Calculated properties

Crystal, System, Theory, "Nearest-neighbour distance dNN of B (neighbour: La), charge -2 [angstrom]", off-centre displacement of the B atom at charge -2 [angstrom], "Nearest-neighbour distance dNN of B (neighbour: La), charge -3 [angstrom]", off-centre displacement of the B atom at charge -3 [angstrom]
cubic lanthanum oxide, B-on-O substitution (B_{O}), DFT (r2SCAN), 2.43, 0.44, 2.45, 0.39